Crystal & Symmetry & Case & Method & Remark & Result \\
\hline
Sr5CaAs4P2 & Amm2, No. 38 & - & r2SCAN+rVV10 & - & hole mass (harmonic mean over directions) 0.569 m_e; energy of mixing from Ca3As2P and Sr3As2P in the P-62m structure 5.448 meV/atom \\
CrNi5 & P4/mmm & - & PBEsol+SOC & - & density of states within about 0.2 eV of the Fermi level 1.552 states/eV per atom; largest spin moment on one atom 0.605 μB; largest orbital moment on one atom, in size 0.045 μB \\
ordered AlAs0.2Sb0.8 & Imm2, No. 44 & - & PBEsol+D3(BJ) & doubtful: it includes the strain energy of another functional's geometry & formation energy -0.08 eV/atom \\
ZnGa2PbN4 & Pmm2, No. 25 & - & DFT (PBEsol) & - & shear modulus (Hill average) 71.90 GPa; Young's modulus (Hill average) 186.0 GPa; Poisson's ratio (Hill average) 0.293; longitudinal speed of sound in a polycrystal 5.712 km/s; transverse speed of sound in a polycrystal 3.089 km/s; elastic Debye temperature 437.7 K \\
CsCl-type LaIn & - & - & DFT (PBEsol) & - & volume 29.5 Å³/atom \\
LiCuP2 & C2/m, No. 12 & in the unit cell of LiAuP2 & PBEsol+D3(BJ) & doubtful: the gap is so narrow that the bands may be crossed or inverted & calculated smallest direct gap 1.246 eV \\
CsKH2I4 & I422, No. 97 & - & HSE06 hybrid DFT & - & volume 40.6 Å³/atom \\
trigonal BaSi2 & P-3m1 & -1.5% biaxial strain in the (0001) plane & r2SCAN meta-GGA & - & resistivity from phonons at 300 K (in the basal plane) 27.41 μΩ cm; resistivity from phonons at 300 K (along c) 43.34 μΩ cm; electron-phonon coupling constant λ 0.329; electrons' mean free path at 300 K 9.559 nm \\